{"formula": "(10-10)-oriented Ti3Nb3Ge2Si surface", "sg": "P-62m", "case": "slab thickness = 17.7 Å", "xc": "DFT (LDA)", "vacuum work function [eV]": 4.36}